Computed values

compound & system & functional & remark & result \\
\hline
H-transfer step from adsorbed Ru(OH) to the Ru(0001) surface, Ru(OH)* → RuO* + H* & - & harmonic transition-state theory on RPBE//rev-vdW-DF2 & - & log10 of the rate constant of the forward reaction in s⁻¹ at 200 °C -2.9; log10 of the rate constant of the forward reaction in s⁻¹ at 300 °C -0.3; log10 of the rate constant of the forward reaction in s⁻¹ at 400 °C 1.5; log10 of the reverse rate coefficient in s⁻¹ per surface site at 300 °C, for unit coverages of the reacting species 0.8 \\
the reaction cyclo[C(CHCH3)CHCHCHCH]* → cyclo[C(CHCH2)CHCHCHCH]* + H* on Ir(111) & - & harmonic transition-state theory on optB88-vdW//rev-vdW-DF2 & the same calculation in rev-vdW-DF2 missed its lab check on barriers & log10 of the rate constant of the forward reaction in s⁻¹ at 200 °C 5.4; log10 of the rate constant of the forward reaction in s⁻¹ at 300 °C 6.7; log10 of the rate constant of the forward reaction in s⁻¹ at 400 °C 7.6; log10 of the reverse rate coefficient in s⁻¹ per surface site at 300 °C, for unit coverages of the reacting species 5.7; log10 of the reactive sticking coefficient at 300 °C 0.0 \\
reaction Cu(acac)* → Cu* + acac* on Cu(111) & acac: acetylacetonate & harmonic transition-state theory on optB88-vdW//rev-vdW-DF2 & the same calculation in rev-vdW-DF2 missed its lab check on barriers & log10 of the rate constant of the forward reaction in s⁻¹ at 200 °C 6.3; log10 of the rate constant of the forward reaction in s⁻¹ at 300 °C 7.4; log10 of the rate constant of the forward reaction in s⁻¹ at 400 °C 8.2; log10 of the reverse rate coefficient in s⁻¹ per surface site at 300 °C, for unit coverages of the reacting species 11.7 \\
reaction Rh(hfac)* + O* → Rh* + CF3C(O)2CHC(CF3)O* on Rh(211) & hfac: hexafluoroacetylacetonate & harmonic transition-state theory on r2SCAN+rVV10//rev-vdW-DF2 & the same calculation in rev-vdW-DF2 missed its lab check on barriers; the slab's lower magnetic state isn't used & log10(k$_{f}$/s⁻¹) at 200 °C, per site at unit coverages -3.8; log10(k$_{f}$/s⁻¹) at 300 °C, per site at unit coverages -0.9; log10(k$_{f}$/s⁻¹) at 400 °C, per site at unit coverages 1.2; log10 of the reverse rate coefficient in s⁻¹ per surface site at 300 °C, for unit coverages of the reacting species 5.7 \\
SiN(CH$_{3}$)$_{2}$(ads) + H(ads) → HN(CH$_{3}$)$_{2}$(ads) + Si(ads) on Si-terminated tetragonal MoSi$_{2}$(112) & - & harmonic transition-state theory on rev-vdW-DF2 & this method missed its lab check on barriers; the saddle is only one stage's, and another may be higher; DFT didn't follow the whole path & log10(k$_{f}$/s⁻¹) at 200 °C, per site at unit coverages 2.1; log10(k$_{f}$/s⁻¹) at 300 °C, per site at unit coverages 4.1; log10(k$_{f}$/s⁻¹) at 400 °C, per site at unit coverages 5.4; log10 of the reverse rate coefficient in s⁻¹ per surface site at 300 °C, for unit coverages of the reacting species 3.9 \\
the reaction CCO* → C2* + O* on Mo(110) precovered with 10.7 O per nm² & 1.12 nm² cell & harmonic transition-state theory on RPBE//rev-vdW-DF2 & the layer has a lower arrangement that the search missed; the barrier may be too high, as the path starts above the reactants' lowest state; the layer rearranges into a higher form than its reference, and a lower one may exist & log10 of the rate constant of the forward reaction in s⁻¹ at 200 °C -18.8; log10 of the rate constant of the forward reaction in s⁻¹ at 300 °C -13.6; log10 of the rate constant of the forward reaction in s⁻¹ at 400 °C -9.8 \\
AlH$_{2}$(CH$_{3}$)* dissociation into AlH$_{2}$* and CH$_{3}$* on the Al/Ir-terminated IrAl(110) surface & - & harmonic transition-state theory on optB88-vdW//rev-vdW-DF2 & the same calculation in rev-vdW-DF2 missed its lab check on barriers; a bond is so stretched that an adsorbate may be little more than its pieces; the barrier may be far too high, as the path may not begin at the reactant's lowest pose & log10 of the rate constant of the forward reaction in s⁻¹ at 200 °C -2.2; log10 of the rate constant of the forward reaction in s⁻¹ at 300 °C 0.2; log10 of the rate constant of the forward reaction in s⁻¹ at 400 °C 1.9; log10 of the reverse rate coefficient in s⁻¹ per surface site at 300 °C, for unit coverages of the reacting species 6.2 \\
reaction Ti(N(CH3)2)2Cl2* + H* → Ti(N(CH3)2)Cl2* + HN(CH3)2* on Al-terminated Al3Ti(110) & - & harmonic transition-state theory on r2SCAN+rVV10//rev-vdW-DF2 & the same calculation in rev-vdW-DF2 missed its lab check on barriers & log10(k$_{f}$/s⁻¹) at 200 °C, per site at unit coverages 0.9; log10(k$_{f}$/s⁻¹) at 300 °C, per site at unit coverages 3.4; log10(k$_{f}$/s⁻¹) at 400 °C, per site at unit coverages 5.1; log10 of the reverse rate coefficient in s⁻¹ per surface site at 300 °C, for unit coverages of the reacting species 2.0 \\